Calculated properties

compound; symmetry; case; functional; remark; result
ZrSnSSe3; -; sheet, -1% uniaxial strain in its plane, at right angles to a shortest lattice vector; DFT-r2SCAN; doubtful; longest center-to-vertex distance in the Sn coordination polyhedron 2.824 Å
trigonal ZnMg2S3; P3m1; -; vdW-DF; -; ΔHf -1.52 eV/atom
Xe; Fm-3m; at 8 GPa; PBEsol+D3; -; V/N 35.3 A^3/atom
orthorhombic Zn2GaGe; Pmma; -; DFT-PBEsol; -; "crystal density 6.948 g/cm^3; mean nearest-neighbour (NN) spacing 2.720 Å; unit cell dimension a 3.967 Å; unit cell dimension b 3.863 Å; unit-cell parameter c 8.519 Å; mean distance between the germanium site and the 12 closest atoms 2.941 Å"